Calculated properties

## SrAl₂GeO₆ [C2/c], Sr-site vacancy
DFT-HSE06 results
(0/−1) level relative to the valence band maximum: 1.01 eV
(0/−1) level's depth below the conduction band minimum: 4.60 eV
(−1/−2) level relative to the valence band maximum: 1.22 eV
(−1/−2) level's depth below the conduction band minimum: 4.39 eV

## wurtzite zinc selenide, Cu incorporated on the Zn sublattice, in the growth environment that most promotes this defect
r2SCAN with HSE06 band edges results
remark: further charges may be stable
E_form at the VBM (q = 0): 0.26 eV
E_form at the VBM (q = -1): 1.36 eV

## IGZO [P2/m], Hf incorporated on the In sublattice adjacent to an O-site vacancy, modeled as an ordered alloy
DFT-r2SCAN results
E_b (Hf_In[+1] + V_O[+2] → (Hf_In-V_O)[+3], energy cost of separating the pair): -0.46 eV
E_b (Hf_In[+1] + V_O[0] → (Hf_In-V_O)[+1], energy cost of separating the pair): -0.39 eV

## Sc₂Zn₃ [Cmcm], (010) surface, Sc termination above Zn
DFT-r2SCAN results
electron work function: 3.0 eV